{"compound": "rhombohedral gallium aluminum antimonide (Ga3Al4Sb7)", "space_group": "R3m, #160", "method": "HSE06", "computed smallest direct gap [eV]": 1.159}
{"compound": "Fr2BaSrF6", "space_group": "Fm-3m", "system": "+2% biaxial strain in the (111) plane, other dimensions held", "method": "LDA", "computed smallest direct gap [eV]": 5.148}
{"compound": "orthorhombic Al4CO4", "space_group": "Cmc21, #36", "system": "+1% uniaxial strain parallel to [010]", "method": "HSE06", "computed smallest direct gap [eV]": 5.344}
{"compound": "tetragonal Mg5SeTe4", "space_group": "I-4m2, #119", "system": "-3% isotropic strain within the (001) plane", "method": "HSEsol", "computed smallest direct gap [eV]": 2.881}
{"compound": "trigonal In4Al2PSb5", "space_group": "P3m1, #156", "system": "-3% isotropic strain within the (0001) plane", "method": "r2SCANh", "computed smallest direct gap [eV]": 0.156}
{"compound": "6H-SiC", "system": "7.5 GPa", "lab value": "SiC (3C, F-43m) at ambient pressure: smallest direct gap = 6.0 eV (298 K)", "method": "GFN1-xTB (tight binding)", "computed smallest direct gap [eV]": 2.967}
{"compound": "orthorhombic La4O4TeS", "space_group": "Cmmm, #65", "system": "+1.6% isotropic strain within the (100) plane", "method": "PBEsol", "computed smallest direct gap [eV]": 2.311}
{"compound": "rhombohedral Ga5Al2As4Sb3", "space_group": "R3m, #160", "system": "-1.5% biaxial strain in (10-10), no Poisson relaxation", "method": "HSE06", "computed smallest direct gap [eV]": 0.333, "energy relative to the unstrained cell [meV/atom]": 5.948, "mean in-plane stress, positive in tension [GPa]": -2.559}